Calculated properties

Task: estimate the r2SCAN result for a neutral missing Co atom (site 2 of 2) in WCo<sub>2</sub>Pt in I-4m2 (36-atom cell, μ<sub>i</sub> = μ<sub>i</sub>(pure element)).
Answer: formation enthalpy 1.9 eV

Task: estimate the PBEsol result for I substituting for Se in ZrGaSe in P4/nmm (1 in 8).
Answer: energy of substitution 1.2 eV